Simulation summary

With harmonic transition-state theory on optB88-vdW//rev-vdW-DF2, we obtain for the reaction CHCHC(C)O* + O* → CCHC(C)O* + OH* on Mo(321) (remark: the same calculation in rev-vdW-DF2 missed its lab check on barriers) a log10 of the forward rate constant in s⁻¹ (200 °C, per site at unit coverages) of 0.1, a log10 of the forward rate constant in s⁻¹ (300 °C, per site at unit coverages) of 2.4, a log10 of the forward rate constant in s⁻¹ (400 °C, per site at unit coverages) of 4.0 and a log10 of the backward rate constant in s⁻¹ (300 °C, per site at unit coverages) of 6.0.
Calculations on decomposition of adsorbed CH$_{2}$OH to adsorbed CH$_{2}$ and adsorbed OH on the Ru(10$\bar{1}$5) surface with harmonic transition-state theory on rev-vdW-DF2 (remark: this method missed its lab check on barriers) yield a log10 of the forward rate constant in s⁻¹ (200 °C) of 8.4, a log10 of the forward rate constant in s⁻¹ (300 °C) of 9.3, a log10 of the forward rate constant in s⁻¹ (400 °C) of 9.9 and a log10 of the backward rate constant in s⁻¹ (300 °C, per site at unit coverages) of -1.0.
With harmonic transition-state theory on r2SCAN+rVV10//rev-vdW-DF2, we obtain for the reaction Rh(C2H4)2(Cp)* → Rh(cyclo[CCHCHCHCH])(C2H4)2* + H* on Rh(111) precovered with 10.2 O per nm² (1.57 nm² cell) (remark: the same calculation in rev-vdW-DF2 missed its lab check on clean surfaces' barriers; includes a transfer of charge that depends on the cell, and is probably overstated; the slab's lower magnetic state isn't used; may be too fast, as any rise to the separated fragments isn't counted) a log10 of the forward rate constant in s⁻¹ (200 °C) of 10.0, a log10 of the forward rate constant in s⁻¹ (300 °C) of 10.5 and a log10 of the forward rate constant in s⁻¹ (400 °C) of 10.8.
With harmonic transition-state theory on RPBE//rev-vdW-DF2, we obtain for the reaction Ir(MeCp)(chd)* → Ir(cyclo[C(CH2)CHCHCHCH])(chd)* + H* on Ir(111) precovered with 1.2 (MeCp) per nm² (1.61 nm² cell, chd: 1,3-cyclohexadiene) (remark: may be too fast, as any rise to the separated fragments isn't counted; the reactant is unbound in this method, so this means little) a log10 of the forward rate constant in s⁻¹ (200 °C) of 1.7, a log10 of the forward rate constant in s⁻¹ (300 °C) of 3.6 and a log10 of the forward rate constant in s⁻¹ (400 °C) of 4.9.